otherwise clean Si(001)-2×1, with its top layer of Ge, reaction PH2* → PH* + H* (decomposition of an adsorbed fragment; the group's H moves to a surface Ge atom that is two bonds from its site, and its P atom bonds to a surface Ge atom that is two bonds from its site) at the two atoms of one dimer (Ge-PH2 and Ge-H), 2.36 nm² cell | r2SCAN+rVV10 (remark: a state with two lone dangling bonds may have a lower, spin-polarized form) | H–Ge distance for the bond formed in the reaction, in the product 1.53 angstrom | P–Ge distance for the bond formed in the reaction, in the product 2.46 angstrom
Cl-covered Ge(001)-2×1, reaction H2(g) + Cl* → H* + HCl(g) (exchange with a surface group; the two bonds swap partners) at a surface Ge atom, lateral cell area of 2.56 nm² | r2SCAN+rVV10 | H–Ge distance for the bond formed in the reaction, in the product 1.53 angstrom